DFT results

Calculations on LiNi$_{9}$O$_{10}$ (P$\bar{1}$) with r²SCAN yield a formation energy from the elements of -1.24 eV atom⁻¹.

With r²SCAN, we obtain for Na$_{2}$Pd$_{3}$O$_{4}$ (Immm) a magnetization M of 0.00 μ_B/atom.

Calculations on ZnCN2 (I-42d) with r²SCAN yield a D$_{calc}$ of 3.34 g cm⁻³, an energy above the convex hull of competing phases of -132 meV per atom and an energy of cohesion of 4.80 eV atom⁻¹.

Calculations on Sc6NpO12 (R-3) with a search for hops corrected in HSE06 (with a learned potential, which alone relaxed some or all structures) yield a HSE06-calculated migration energy E$_{m}$ of Cu_i along the easiest route of 0.839 eV.

Calculations on a (100) slab of Bi(TeO$_{3}$)I (P2$_{1}$/c) with HSE06, as a correction to r2SCAN+rVV10 yield an ionization potential from the HSE06 hybrid functional of 6.77 eV and a depth of the HSE06 conduction band edge below the vacuum level at the most stable surface of 3.40 eV.

Calculations on a (111) slab of Sc$_{4}$Pd$_{3}$Cu (P4/mmm) with r²SCAN yield a vacuum work function of 3.49 eV.

Calculations on a Be interstitial defect in Cu$_{2}$HgSiTe$_{2}$S$_{2}$ (C2) with the study of a defect (r2SCAN, against HSE06's band edges) yield an E$_{form}$ (mid-gap Fermi level, growth conditions favoring the defect) of 2.55 eV and an energy to form the interstitial from its elemental reservoir at a mid-gap Fermi level of 0.99 eV.

Calculations on FeTa$_{2}$S$_{6}$ (P1) with r2SCAN+U+rVV10 yield a modulus of rigidity of 22 GPa and an E-modulus of 56 GPa.